Relaxed structures from a DFT study of Sn on Ga's site next to a vacancy of In in InGaZnO4 (P2/m)

They can include metastable forms and reference structures, such as a clean host or a free molecule. Learned potentials proposed many of the starting structures, and made any amorphous part.

A periodic cell (Ga23In23O96SnZn24, charge -2), relaxed in HSE06:
167
Lattice="-6.6269 -7.6318 8.5523 -6.6422 7.5823 -8.6074 -3.3892 -9.5682 -8.6349" pbc="T T T"
O -9.94 -2.048 -14.973
O -8.101 -3.044 -12.909
O -13.373 -5.812 -12.829
O -6.704 -5.793 -12.795
O -9.995 -5.777 -12.725
O -8.308 2.796 -12.615
In -11.641 -4.764 -11.675
In -8.417 -4.727 -11.677
In -6.76 -1.961 -11.676
In -8.342 0.843 -11.6
O -11.717 -6.751 -10.724
O -8.353 -6.721 -10.572
O -6.705 -3.894 -10.642
O -8.145 -0.917 -10.574
O -10.031 -4.138 -10.462
Zn -11.661 -6.709 -8.752
Ga -14.966 -6.739 -8.704
Zn -5.077 -6.686 -8.709
Zn -6.695 -3.853 -8.683
Zn -8.36 -1.029 -8.703
Ga -6.733 -9.59 -8.617
Ga -8.376 -6.718 -8.647
Ga -10.031 -3.892 -8.636
Ga -5.032 -1.012 -8.609
Ga -6.676 1.837 -8.591
Ga -8.334 4.692 -8.58
O -13.378 -7.72 -8.5
O -6.767 -7.701 -8.444
O -10.08 -2.011 -8.364
O -6.716 3.721 -8.409
O -9.971 -7.647 -8.346
O -8.386 -4.852 -8.336
O -4.979 -4.766 -8.277
O -11.649 -4.802 -8.242
O -6.612 -1.935 -8.232
O -8.281 0.936 -8.246
O -13.349 -9.607 -6.58
O -6.762 -9.595 -6.515
O -8.403 -6.761 -6.46
O -14.92 -6.736 -6.531
O -8.347 4.656 -6.484
O -9.96 -9.551 -6.389
O -11.575 -6.701 -6.365
O -5.054 -6.646 -6.393
O -10.041 -3.898 -6.42
O -3.4 -3.888 -6.396
O -11.698 -1.036 -6.416
O -5.036 -1.011 -6.401
O -6.681 1.832 -6.432
O -4.91 4.713 -6.404
O -13.258 -3.848 -6.3
O -6.616 -3.811 -6.295
O -8.263 -0.964 -6.317
O -9.909 1.898 -6.32
Ga -14.902 -10.614 -6.184
Ga -9.988 -7.676 -6.153
Ga -11.637 -4.817 -6.153
Zn -11.675 -10.538 -6.076
Ga -8.349 -10.521 -6.146
Zn -13.242 -7.704 -6.09
Sn -3.344 -7.66 -6.126
Zn -8.337 -4.817 -6.083
Ga -5.02 -4.757 -6.09
Zn -9.984 -1.959 -6.09
Ga -6.647 -1.924 -6.141
Ga -8.293 0.919 -6.148
Zn -5.075 -10.573 -6.032
Zn -6.744 -7.687 -6.041
Zn -3.346 -1.939 -6.028
Zn -4.985 0.92 -6.034
Zn -6.637 3.766 -6.047
O -5.226 -10.615 -4.159
O -8.381 -10.522 -4.226
O -9.989 -7.677 -4.22
O -3.346 -7.414 -4.202
O -11.642 -4.83 -4.205
O -5.013 -4.814 -4.168
O -13.301 -1.967 -4.194
O -6.653 -1.939 -4.19
O -8.299 0.917 -4.203
O -10.006 -13.364 -4.117
O -11.638 -10.511 -4.107
O -13.265 -7.657 -4.141
O -6.651 -7.635 -4.091
O -8.302 -4.81 -4.088
O -9.949 -1.943 -4.088
O -11.604 0.917 -4.09
O -4.96 0.94 -4.051
O -3.32 -1.935 -4.037
In -11.693 -12.428 -3.127
In -8.345 -12.411 -3.119
In -10 -9.58 -3.1
In -6.611 -9.571 -3.054
In -11.65 -6.744 -3.091
In -8.313 -6.729 -3.081
In -13.292 -3.881 -3.08
In -9.974 -3.87 -3.099
In -6.656 -3.861 -3.089
In -11.622 -1.005 -3.1
In -8.303 -0.986 -3.093
In -4.994 -0.978 -3.06
In -9.95 1.875 -3.1
In -6.636 1.909 -3.068
In -4.987 -6.779 -2.989
In -3.349 -3.86 -3.033
In -1.683 -0.971 -3.039
In -3.335 1.907 -3.031
O -11.679 -14.36 -2.117
O -8.364 -8.645 -2.093
O -9.994 -5.789 -2.095
O -11.641 -2.92 -2.093
O -5.029 -2.896 -2.064
O -6.668 -0.026 -2.08
O -8.378 -14.341 -2.001
O -10.011 -11.492 -1.983
O -6.749 -11.507 -2.04
O -11.616 -8.635 -1.976
O -13.266 -5.761 -1.966
O -3.378 -5.742 -2.006
O -8.301 -2.898 -1.979
O -9.958 -0.036 -1.98
O -6.673 -5.732 -1.939
O -1.679 -2.867 -1.915
O -3.324 -0.016 -1.928
O -5.266 -8.497 -1.827
Ga -10.015 -11.488 -0.056
Zn -6.694 -11.469 -0.085
Zn -8.318 -8.631 -0.126
Zn -9.966 -5.781 -0.112
Zn -11.609 -2.935 -0.102
Zn -5 -2.881 -0.082
Zn -13.265 -0.105 -0.136
Zn -6.64 -0.017 -0.093
Ga -5.051 -8.614 0
Ga -6.672 -5.759 -0.014
Zn -3.347 -5.738 -0.039
Ga -8.316 -2.904 -0.04
Ga -9.953 -0.044 -0.036
O -8.344 -1.029 0.145
O -8.419 -12.463 0.17
O -10.042 -9.617 0.19
O -11.686 -6.766 0.171
O -6.712 -3.875 0.207
O -9.889 -3.849 0.246
O -1.723 -0.995 0.211
O -9.947 -15.266 0.284
O -8.259 -6.7 0.299
O -5.066 -6.706 0.282
O -3.305 -3.794 0.307
O -11.55 -0.979 0.252
O -4.946 -0.947 0.287
O -6.654 -9.555 0.385
O -8.356 -2.897 2.143
O -6.717 -5.75 2.185
O -9.899 -5.722 2.236
O -8.27 -8.567 2.296
O -4.92 -2.829 2.266
Ga -6.653 -9.544 2.461
Ga -8.297 -6.694 2.46
Zn -4.995 -6.675 2.522
Ga -9.93 -3.85 2.471
Zn -6.645 -3.812 2.532
Ga -3.311 -3.809 2.492
Zn -8.311 -12.391 2.574
O -8.313 -6.692 4.406
In -6.639 -5.723 5.484
O -6.657 -7.636 6.509

A periodic cell (Ga23In23O96SnZn24, net moment 2 μB), relaxed in HSE06:
167
Lattice="-6.6269 -7.6318 8.5523 -6.6422 7.5823 -8.6074 -3.3892 -9.5682 -8.6349" pbc="T T T"
O -9.935 -2.032 -14.944
O -8.157 -3.008 -12.876
O -13.316 -5.782 -12.806
O -6.707 -5.784 -12.797
O -10.013 -5.786 -12.699
O -8.313 2.854 -12.66
In -8.405 -4.744 -11.676
In -8.351 0.936 -11.69
In -11.634 -4.861 -11.59
O -11.71 -6.807 -10.681
O -6.693 -3.876 -10.666
O -8.348 -6.723 -10.567
O -10.035 -4.073 -10.498
O -8.208 -0.946 -10.534
Ga -13.343 -9.618 -8.658
Ga -14.963 -6.734 -8.711
Zn -11.661 -6.745 -8.702
Zn -5.075 -6.69 -8.718
Zn -6.698 -3.855 -8.697
Ga -8.369 -6.723 -8.637
Ga -10.033 -3.901 -8.645
Ga -5.053 -1.009 -8.616
Ga -6.687 1.837 -8.595
Ga -8.328 4.686 -8.616
O -13.392 -7.73 -8.468
Zn -8.393 -1.037 -8.527
O -6.759 -7.708 -8.427
O -8.392 -4.852 -8.363
O -10.088 -2.019 -8.388
O -6.722 3.718 -8.422
O -9.957 -7.66 -8.319
O -11.642 -4.819 -8.27
O -4.986 -4.772 -8.292
O -6.646 -1.924 -8.281
O -8.288 0.92 -8.285
O -13.344 -9.615 -6.542
O -6.729 -9.598 -6.472
O -14.92 -6.714 -6.503
O -8.335 4.669 -6.454
O -9.929 -9.556 -6.366
O -8.395 -6.751 -6.449
O -11.581 -6.707 -6.352
O -5.049 -6.641 -6.371
O -10.045 -3.899 -6.433
O -3.411 -3.873 -6.426
O -11.696 -1.032 -6.442
O -5.062 -1.01 -6.428
O -6.696 1.83 -6.446
O -4.921 4.718 -6.375
O -13.244 -3.834 -6.337
O -6.623 -3.799 -6.318
O -8.276 -0.964 -6.332
O -9.899 1.902 -6.314
Ga -14.901 -10.612 -6.174
Zn -5.036 -10.556 -6.218
Ga -9.978 -7.677 -6.152
Ga -11.637 -4.819 -6.155
Zn -11.646 -10.553 -6.123
Ga -8.324 -10.521 -6.141
Zn -13.252 -7.705 -6.094
Sn -3.338 -7.641 -6.123
Zn -8.339 -4.809 -6.079
Ga -5.027 -4.748 -6.103
Zn -10.008 -1.972 -6.06
Ga -6.654 -1.927 -6.114
Ga -8.296 0.925 -6.114
Zn -6.741 -7.681 -6.03
Zn -3.361 -1.926 -6.044
Zn -4.994 0.919 -6.038
Zn -6.634 3.758 -6.028
O -5.176 -10.593 -4.208
O -8.308 -10.504 -4.199
O -10.002 -7.68 -4.213
O -3.336 -7.472 -4.175
O -11.658 -4.832 -4.207
O -5.015 -4.809 -4.177
O -13.296 -1.956 -4.214
O -6.662 -1.937 -4.183
O -8.294 0.906 -4.187
O -9.984 -13.367 -4.122
O -11.592 -10.542 -4.142
O -13.317 -7.681 -4.111
O -6.66 -7.652 -4.07
O -8.306 -4.798 -4.085
O -9.947 -1.942 -4.078
O -3.328 -1.918 -4.058
O -11.59 0.918 -4.095
O -4.963 0.937 -4.055
In -13.314 -9.643 -3.213
In -11.674 -12.449 -3.132
In -8.337 -12.415 -3.12
In -9.999 -9.578 -3.101
In -11.656 -6.736 -3.096
In -8.329 -6.706 -3.08
In -13.292 -3.861 -3.092
In -9.979 -3.864 -3.088
In -6.66 -3.858 -3.076
In -3.361 -3.833 -3.055
In -11.621 -1.003 -3.102
In -8.304 -0.994 -3.06
In -4.994 -0.977 -3.062
In -1.68 -0.961 -3.072
In -9.948 1.858 -3.091
In -6.681 -9.52 -2.965
In -4.995 -6.761 -2.995
In -6.622 1.883 -3.05
In -3.33 1.907 -3.049
O -11.673 -14.369 -2.126
O -6.698 -11.482 -2.073
O -8.409 -8.611 -2.061
O -10.013 -5.782 -2.094
O -11.653 -2.917 -2.092
O -5.025 -2.891 -2.064
O -6.658 -0.041 -2.062
O -8.359 -14.335 -2.007
O -9.995 -11.486 -1.994
O -11.685 -8.649 -2.004
O -13.314 -5.789 -1.991
O -3.36 -5.734 -2.035
O -8.305 -2.901 -1.963
O -9.962 -0.044 -1.963
O -5.203 -8.529 -1.867
O -6.67 -5.736 -1.941
O -1.683 -2.854 -1.934
O -3.314 -0.014 -1.938
Zn -13.242 -0.086 -0.165
Ga -10.023 -11.485 -0.06
Zn -6.682 -11.464 -0.081
Zn -8.347 -8.612 -0.081
Zn -9.977 -5.771 -0.109
Zn -3.345 -5.73 -0.06
Zn -11.615 -2.928 -0.099
Zn -4.988 -2.879 -0.083
Zn -6.623 -0.027 -0.08
Ga -5.051 -8.61 -0.014
Ga -6.667 -5.752 -0.009
Ga -8.314 -2.909 -0.023
Ga -3.337 -0.014 -0.012
O -11.701 -6.764 0.141
O -8.41 -12.454 0.153
O -10.071 -9.61 0.165
O -5.055 -6.707 0.249
O -6.697 -3.868 0.207
O -8.339 -1.025 0.173
O -1.708 -0.992 0.224
O -9.939 -15.26 0.291
O -6.657 -9.543 0.342
O -8.265 -6.676 0.301
O -9.902 -3.839 0.259
O -3.289 -3.792 0.316
O -11.554 -0.976 0.278
O -4.918 -0.947 0.311
O -8.349 -2.917 2.137
O -6.703 -5.756 2.171
O -9.912 -5.726 2.234
O -8.275 -8.567 2.263
O -4.901 -2.828 2.295
Ga -6.652 -9.533 2.446
Ga -8.298 -6.685 2.441
Zn -8.31 -12.352 2.524
Zn -4.987 -6.676 2.516
Ga -9.934 -3.853 2.461
Zn -6.632 -3.818 2.525
Ga -3.297 -3.808 2.494
O -8.308 -6.686 4.386
In -6.632 -5.725 5.469
O -6.657 -7.633 6.495

A periodic cell (Ga23In23O96SnZn24, charge +1, net moment 1 μB), relaxed in HSE06:
167
Lattice="-6.6269 -7.6318 8.5523 -6.6422 7.5823 -8.6074 -3.3892 -9.5682 -8.6349" pbc="T T T"
O -9.928 -1.922 -14.998
Ga -8.345 -2.909 -14.725
O -6.71 -5.739 -12.761
O -8.367 -2.898 -12.797
O -9.982 -0.086 -12.77
O -10.01 -5.761 -12.699
O -11.628 -2.879 -12.711
O -8.322 2.788 -12.65
In -11.764 -4.837 -11.707
In -8.414 -4.805 -11.689
In -10.032 -1.987 -11.618
In -6.709 -1.94 -11.644
In -8.338 0.892 -11.618
O -11.679 -6.799 -10.699
O -8.36 -6.721 -10.568
O -6.828 -3.841 -10.614
O -8.378 -1.023 -10.645
O -10.013 -3.883 -10.545
Zn -4.975 -6.731 -8.815
Zn -11.672 -6.736 -8.736
Zn -8.341 -1.028 -8.667
Ga -8.358 -6.742 -8.631
Ga -10.05 -3.887 -8.623
Zn -6.712 -3.871 -8.636
Ga -5.017 -0.992 -8.597
Ga -6.658 1.861 -8.599
Ga -8.305 4.714 -8.586
O -6.707 -7.683 -8.517
O -13.387 -7.73 -8.425
Ga -14.968 -6.714 -8.412
O -8.432 -4.87 -8.375
O -10.076 -2 -8.405
O -6.692 3.74 -8.41
O -9.958 -7.662 -8.33
O -11.627 -4.824 -8.268
O -5.011 -4.84 -8.289
O -6.61 -1.928 -8.281
O -8.258 0.925 -8.323
O -6.637 -9.562 -6.551
O -13.385 -9.627 -6.507
O -8.368 -6.805 -6.47
O -6.701 1.862 -6.468
O -8.321 4.739 -6.516
O -10.057 -9.532 -6.428
O -15.025 -6.775 -6.44
O -11.613 -6.701 -6.355
O -10.051 -3.888 -6.444
O -3.428 -3.868 -6.445
O -11.688 -1.021 -6.443
O -8.267 -0.987 -6.381
O -5.057 -0.991 -6.418
O -9.9 1.833 -6.41
O -4.934 -6.705 -6.322
O -13.261 -3.839 -6.326
O -6.615 -3.833 -6.338
O -4.906 4.787 -6.318
Sn -8.337 -10.519 -6.151
Ga -10.014 -7.643 -6.157
Ga -11.652 -4.814 -6.175
Ga -5.003 -4.819 -6.179
Ga -6.645 -1.94 -6.179
Ga -8.272 0.889 -6.187
Zn -11.735 -10.562 -6.058
Zn -13.293 -7.709 -6.054
Ga -3.352 -7.661 -6.069
Zn -8.351 -4.83 -6.129
Zn -9.985 -1.96 -6.072
Zn -3.356 -1.927 -6.06
Zn -5.006 0.942 -6.055
Zn -4.952 -10.512 -6.046
Zn -6.64 -7.639 -6.045
Zn -6.637 3.791 -6.034
O -8.231 0.85 -4.25
O -9.713 3.634 -4.305
O -8.349 -10.281 -4.226
O -10.024 -7.696 -4.225
O -11.647 -4.842 -4.218
O -5.003 -4.827 -4.229
O -13.3 -1.967 -4.208
O -6.665 -1.946 -4.234
O -11.668 -10.548 -4.093
O -13.302 -7.673 -4.09
O -6.648 -7.689 -4.08
O -8.325 -4.83 -4.142
O -9.942 -1.955 -4.085
O -3.338 -1.963 -4.067
O -11.523 0.884 -4.07
O -4.993 0.948 -4.071
In -8.357 -6.758 -3.168
In -6.666 -3.857 -3.223
In -9.841 1.849 -3.228
In -11.64 -6.734 -3.086
In -5.001 -6.73 -3.129
In -13.29 -3.884 -3.114
In -9.982 -3.888 -3.13
In -3.36 -3.869 -3.077
In -11.6 -1.029 -3.058
In -8.296 -1.007 -3.096
In -5.006 -0.988 -3.125
In -6.637 1.886 -3.071
In -11.772 -12.35 -2.95
In -9.983 -9.628 -3.017
In -6.698 -9.608 -3.007
In -1.716 -1.046 -3
In -3.375 1.892 -3.044
O -9.066 -13.786 -2.529
O -11.586 -14.367 -2.339
O -9.968 -5.782 -2.08
O -6.674 -5.742 -2.077
O -11.635 -2.946 -2.095
O -5.059 -2.922 -2.111
O -6.653 -0.069 -2.076
O -6.526 -11.384 -2.013
O -11.665 -8.611 -1.975
O -8.367 -8.573 -2.022
O -13.287 -5.774 -1.984
O -3.408 -5.76 -2.038
O -8.277 -2.937 -2.008
O -9.918 -0.032 -1.979
O -8.075 -14.311 -1.879
O -10.265 -11.379 -1.899
O -5.009 -8.537 -1.907
O -1.697 -2.922 -1.924
O -3.382 -0.044 -1.935
Ga -6.665 -5.758 -0.256
Zn -4.954 -2.905 -0.188
Zn -6.694 -11.465 -0.135
Zn -9.956 -5.74 -0.097
Zn -3.341 -5.743 -0.058
Zn -11.609 -2.904 -0.104
Ga -8.328 -2.899 -0.12
Zn -6.673 -0.012 -0.118
Ga -10.038 -11.482 -0.049
Zn -8.323 -8.59 -0.05
Ga -5.042 -8.602 0.017
Ga -9.965 -0.039 -0.044
Ga -3.285 -0.004 -0.033
O -1.684 -0.975 0.119
O -9.918 -15.233 0.175
O -8.417 -12.437 0.212
O -10.039 -9.58 0.213
O -11.664 -6.738 0.164
O -6.706 -3.921 0.213
O -8.359 -1.055 0.177
O -11.558 -0.962 0.228
O -6.631 -9.516 0.343
O -5.148 -6.669 0.297
O -9.878 -3.801 0.303
O -3.294 -3.785 0.333
O -4.92 -0.973 0.35
O -8.17 -6.579 0.418
O -8.26 -8.554 2.232
O -9.921 -5.681 2.246
Zn -6.634 -3.869 2.26
O -8.294 -2.927 2.265
O -4.934 -2.943 2.359
Zn -8.34 -12.371 2.532
Ga -6.648 -9.542 2.451
Ga -8.341 -6.685 2.463
Zn -4.981 -6.681 2.526
Ga -3.227 -3.865 2.47
Ga -9.927 -3.811 2.486
O -6.749 -5.688 2.838
O -8.518 -6.845 4.394
In -6.751 -5.937 5.137
O -6.673 -7.635 6.438
Zn -6.596 -7.598 8.441

A periodic cell (Ga23In23O96SnZn24, charge +2, net moment 2 μB), relaxed in HSE06:
167
Lattice="-6.6269 -7.6318 8.5523 -6.6422 7.5823 -8.6074 -3.3892 -9.5682 -8.6349" pbc="T T T"
O -9.938 -1.929 -14.971
Ga -8.342 -2.907 -14.732
O -6.693 -5.74 -12.766
O -8.375 -2.905 -12.797
O -9.988 -0.088 -12.775
O -9.961 -5.79 -12.735
O -11.677 -2.906 -12.681
O -8.316 2.793 -12.637
In -11.678 -4.886 -11.796
In -8.392 -4.811 -11.695
In -10.024 -1.982 -11.636
In -6.705 -1.937 -11.649
In -8.336 0.892 -11.614
O -11.665 -6.781 -10.723
O -8.381 -1.026 -10.651
O -8.354 -6.723 -10.573
O -10.063 -3.897 -10.579
O -6.825 -3.838 -10.621
Zn -11.671 -6.737 -8.751
Zn -4.972 -6.729 -8.819
Ga -13.348 -9.605 -8.674
Zn -8.342 -1.025 -8.671
Ga -8.366 -6.736 -8.637
Ga -10.059 -3.884 -8.635
Zn -6.718 -3.864 -8.64
Ga -5.016 -0.99 -8.598
Ga -6.659 1.856 -8.59
Ga -8.308 4.714 -8.576
O -6.71 -7.681 -8.497
O -13.381 -7.726 -8.429
Ga -14.969 -6.726 -8.411
O -8.446 -4.859 -8.403
O -10.083 -2 -8.442
O -6.693 3.742 -8.394
O -9.964 -7.665 -8.334
O -11.648 -4.814 -8.321
O -5.014 -4.834 -8.303
O -6.612 -1.922 -8.287
O -8.268 0.926 -8.321
O -13.383 -9.619 -6.501
O -6.641 -9.556 -6.524
O -8.381 -6.779 -6.487
O -10.071 -3.885 -6.471
O -3.422 -3.866 -6.461
O -11.699 -1.031 -6.464
O -6.697 1.846 -6.475
O -8.322 4.732 -6.488
O -10.043 -9.528 -6.404
O -15.023 -6.77 -6.441
O -11.613 -6.684 -6.366
O -13.269 -3.839 -6.355
O -6.62 -3.831 -6.352
O -8.277 -0.991 -6.386
O -5.052 -0.997 -6.427
O -9.903 1.839 -6.389
O -4.927 -6.69 -6.329
O -4.891 4.79 -6.326
Ga -10.014 -7.635 -6.164
Ga -5.004 -4.808 -6.187
Ga -6.647 -1.937 -6.186
Ga -8.274 0.885 -6.19
Zn -11.731 -10.561 -6.063
Sn -8.334 -10.524 -6.14
Zn -4.96 -10.512 -6.054
Zn -13.289 -7.704 -6.052
Ga -3.354 -7.66 -6.081
Zn -6.644 -7.61 -6.103
Ga -11.65 -4.814 -6.142
Zn -8.359 -4.812 -6.134
Zn -9.99 -1.959 -6.067
Zn -3.35 -1.926 -6.063
Zn -4.996 0.936 -6.061
Zn -6.614 3.78 -6.079
O -8.228 0.854 -4.251
O -9.743 3.664 -4.277
O -8.322 -10.33 -4.194
O -10.021 -7.69 -4.23
O -11.653 -4.831 -4.208
O -4.998 -4.808 -4.237
O -13.295 -1.977 -4.199
O -6.663 -1.941 -4.241
O -11.664 -10.547 -4.095
O -13.3 -7.666 -4.09
O -6.654 -7.634 -4.126
O -8.334 -4.806 -4.148
O -9.947 -1.952 -4.084
O -3.328 -1.964 -4.07
O -11.52 0.877 -4.072
O -4.978 0.939 -4.078
In -8.365 -6.729 -3.181
In -6.665 -3.846 -3.226
In -9.839 1.841 -3.229
In -6.698 -9.513 -3.085
In -11.641 -6.731 -3.077
In -4.998 -6.707 -3.149
In -13.29 -3.882 -3.08
In -9.981 -3.876 -3.111
In -3.358 -3.862 -3.07
In -8.293 -1.008 -3.099
In -4.999 -0.991 -3.129
In -6.619 1.865 -3.076
In -3.364 1.891 -3.054
In -11.76 -12.349 -2.95
In -9.987 -9.62 -3.024
In -11.595 -1.026 -3.044
In -1.715 -1.045 -2.996
O -9.06 -13.79 -2.532
O -11.579 -14.369 -2.339
O -9.969 -5.778 -2.08
O -6.672 -5.74 -2.088
O -11.634 -2.94 -2.08
O -5.056 -2.918 -2.111
O -6.647 -0.072 -2.078
O -6.561 -11.409 -1.963
O -11.661 -8.611 -1.979
O -8.348 -8.569 -2.049
O -13.289 -5.775 -1.974
O -3.411 -5.762 -2.043
O -8.272 -2.929 -2.004
O -9.911 -0.029 -1.976
O -8.069 -14.318 -1.88
O -10.241 -11.38 -1.912
O -5.04 -8.563 -1.942
O -1.697 -2.916 -1.911
O -3.376 -0.04 -1.932
Ga -6.661 -5.758 -0.267
Zn -4.952 -2.903 -0.187
Ga -10.046 -11.477 -0.056
Zn -8.322 -8.584 -0.067
Zn -9.953 -5.739 -0.094
Zn -3.342 -5.738 -0.061
Zn -11.602 -2.899 -0.09
Ga -8.32 -2.896 -0.112
Zn -6.666 -0.016 -0.12
Zn -6.725 -11.475 0.05
Ga -5.044 -8.601 0.003
Ga -3.288 -0.003 -0.032
O -1.688 -0.975 0.144
O -9.92 -15.241 0.191
O -8.427 -12.448 0.182
O -10.032 -9.575 0.198
O -11.66 -6.738 0.159
O -6.697 -3.925 0.21
O -11.559 -0.952 0.239
O -8.353 -1.049 0.186
O -6.63 -9.53 0.285
O -5.142 -6.679 0.278
O -9.871 -3.801 0.3
O -3.294 -3.785 0.344
O -8.163 -6.585 0.408
O -4.916 -0.972 0.36
O -8.246 -8.561 2.218
O -9.912 -5.684 2.24
Zn -6.631 -3.876 2.256
O -8.285 -2.925 2.253
O -4.935 -2.944 2.368
Ga -6.649 -9.534 2.484
Ga -8.334 -6.689 2.455
Zn -4.98 -6.688 2.523
Ga -3.234 -3.863 2.479
Ga -9.915 -3.813 2.48
Zn -8.361 -12.382 2.565
O -6.741 -5.695 2.83
O -8.511 -6.852 4.386
In -6.748 -5.94 5.131
O -6.673 -7.636 6.44
Zn -6.6 -7.603 8.438

A periodic cell (Ga23In23O96SnZn24, net moment 2 μB), relaxed in HSE06:
167
Lattice="-6.6269 -7.6318 8.5523 -6.6422 7.5823 -8.6074 -3.3892 -9.5682 -8.6349" pbc="T T T"
O -9.934 -1.924 -14.983
Ga -8.358 -2.908 -14.727
O -6.752 -5.779 -12.829
O -8.36 -2.908 -12.802
O -9.975 -0.086 -12.773
O -10.007 -5.759 -12.702
O -11.622 -2.882 -12.713
O -8.317 2.796 -12.645
In -11.75 -4.834 -11.709
In -8.381 -4.817 -11.699
In -6.682 -1.967 -11.653
In -10.016 -1.99 -11.632
In -8.329 0.885 -11.631
O -11.68 -6.794 -10.703
O -6.734 -3.9 -10.688
O -8.356 -1.038 -10.656
O -8.371 -6.727 -10.569
O -9.987 -3.885 -10.553
Zn -4.978 -6.723 -8.82
Ga -13.36 -9.597 -8.682
Zn -11.663 -6.731 -8.74
Zn -6.674 -3.891 -8.716
Zn -8.329 -1.039 -8.678
Ga -8.352 -6.734 -8.634
Ga -10.029 -3.887 -8.63
Ga -5.024 -1.007 -8.606
Ga -6.665 1.857 -8.611
Ga -8.312 4.721 -8.597
O -6.717 -7.686 -8.48
O -13.361 -7.727 -8.38
Ga -14.951 -6.711 -8.377
O -8.404 -4.859 -8.392
O -10.066 -2.003 -8.416
O -6.708 3.735 -8.427
O -9.953 -7.647 -8.325
O -11.609 -4.82 -8.27
O -4.996 -4.838 -8.256
O -6.609 -1.959 -8.297
O -8.257 0.912 -8.331
O -13.403 -9.631 -6.513
O -6.637 -9.567 -6.545
O -8.367 -6.783 -6.46
O -6.706 1.863 -6.472
O -8.328 4.741 -6.526
O -10.046 -9.519 -6.44
O -15.013 -6.766 -6.415
O -10.034 -3.886 -6.447
O -3.421 -3.867 -6.421
O -11.674 -1.032 -6.445
O -8.259 -0.992 -6.385
O -5.068 -1.002 -6.422
O -9.891 1.832 -6.416
O -4.94 4.795 -6.356
O -11.602 -6.69 -6.339
O -4.938 -6.698 -6.293
O -13.246 -3.837 -6.327
O -6.611 -3.835 -6.313
Sn -8.338 -10.527 -6.153
Ga -10.003 -7.633 -6.15
Ga -11.636 -4.806 -6.168
Ga -4.999 -4.813 -6.169
Ga -6.647 -1.955 -6.168
Ga -8.27 0.884 -6.184
Zn -11.736 -10.547 -6.089
Zn -4.954 -10.512 -6.052
Zn -13.28 -7.714 -6.056
Ga -3.353 -7.657 -6.084
Zn -6.644 -7.638 -6.051
Zn -8.335 -4.819 -6.112
Zn -9.976 -1.962 -6.059
Zn -3.362 -1.933 -6.057
Zn -5.017 0.93 -6.059
Zn -6.652 3.791 -6.036
O -9.712 3.649 -4.312
O -8.337 -10.277 -4.229
O -10.01 -7.688 -4.222
O -11.638 -4.827 -4.212
O -5.003 -4.817 -4.21
O -13.302 -1.955 -4.218
O -6.673 -1.945 -4.217
O -8.236 0.849 -4.248
O -11.647 -10.505 -4.139
O -13.292 -7.68 -4.093
O -6.647 -7.681 -4.078
O -8.327 -4.815 -4.119
O -3.342 -1.954 -4.062
O -9.944 -1.94 -4.072
O -11.539 0.929 -4.086
O -5.004 0.938 -4.078
In -8.35 -6.75 -3.152
In -6.668 -3.852 -3.188
In -9.851 1.865 -3.239
In -11.649 -12.417 -3.12
In -11.637 -6.734 -3.095
In -4.997 -6.724 -3.128
In -13.289 -3.871 -3.117
In -9.982 -3.87 -3.096
In -3.357 -3.859 -3.069
In -11.619 -0.988 -3.074
In -8.302 -1.004 -3.066
In -5.01 -0.99 -3.11
In -6.64 1.888 -3.076
In -3.383 1.891 -3.055
In -9.977 -9.631 -3.023
In -6.69 -9.606 -3.014
In -1.711 -1.013 -3.018
O -9.073 -13.818 -2.358
O -11.656 -14.406 -2.272
O -9.977 -5.783 -2.082
O -6.667 -5.742 -2.053
O -11.651 -2.913 -2.105
O -5.056 -2.919 -2.089
O -6.655 -0.057 -2.069
O -6.51 -11.382 -2.011
O -11.659 -8.611 -1.98
O -8.359 -8.579 -2.028
O -13.286 -5.771 -1.995
O -3.393 -5.762 -2.045
O -8.28 -2.929 -1.968
O -9.931 -0.005 -1.985
O -10.263 -11.376 -1.909
O -4.996 -8.544 -1.92
O -1.694 -2.897 -1.934
O -3.388 -0.041 -1.936
O -8.018 -14.322 -1.797
Ga -6.665 -5.753 -0.218
Zn -4.984 -2.924 -0.15
Ga -10.035 -11.489 -0.068
Zn -6.683 -11.468 -0.133
Zn -8.323 -8.607 -0.06
Zn -9.972 -5.756 -0.101
Zn -3.336 -5.747 -0.065
Zn -11.635 -2.885 -0.115
Zn -6.669 -0.002 -0.11
Ga -5.031 -8.607 0.003
Ga -8.336 -2.903 -0.048
Ga -3.289 -0.001 -0.034
O -1.68 -0.965 0.113
O -9.914 -15.223 0.235
O -8.408 -12.43 0.23
O -10.044 -9.589 0.213
O -11.686 -6.756 0.154
O -8.366 -1.029 0.16
O -11.575 -0.938 0.203
O -6.619 -9.518 0.336
O -5.131 -6.685 0.274
O -6.708 -3.93 0.258
O -9.923 -3.813 0.267
O -3.292 -3.789 0.321
O -4.919 -0.972 0.347
O -8.187 -6.607 0.38
O -8.354 -2.907 2.137
O -8.266 -8.578 2.216
O -9.94 -5.704 2.191
O -4.941 -2.95 2.337
Ga -6.641 -9.539 2.443
Ga -8.355 -6.706 2.426
Ga -9.969 -3.829 2.439
Zn -6.687 -3.847 2.422
Zn -8.333 -12.36 2.539
Zn -4.977 -6.686 2.505
Ga -3.234 -3.865 2.461
O -6.745 -5.751 2.705
O -8.53 -6.831 4.355
In -6.781 -5.826 5.072
O -6.684 -7.573 6.401
Zn -6.605 -7.57 8.398
